Simulation summary

* TiVGe (P4/nmm), (101) surface, 9.5 Å film: r2SCAN meta-GGA work function 3.09 eV
* TaZr<sub>2</sub>Se<sub>6</sub> (R-3), 2D form, 2 layers: r2SCAN+rVV10+SOC work function 5.10 eV
* MoW<sub>2</sub>Ta (P4mm), (1 1 0) face, 6.7 Å film: HSE12s work function 4.83 eV
* Al<sub>3</sub>AuY<sub>4</sub> (P4/mmm), (1 1 0) face, 7.6 Å film: TM work function 3.67 eV
* ZnCo<sub>2</sub>Sc<sub>2</sub> (Immm), (1 0 0) face, 9.8 Å film: r2SCAN+rVV10 work function 3.97 eV
* η-AuSn4 (Ccce), (010) surface, 5.9 Å film: r2SCAN meta-GGA work function 3.79 eV
* CaSrF<sub>2</sub> (R-3m), (11-20) face, 12.3 Å film: r2SCAN meta-GGA work function 2.36 eV
* Ti2N (P-31m), (10-11) surface, 9.7 Å film: r2SCAN meta-GGA work function 2.97 eV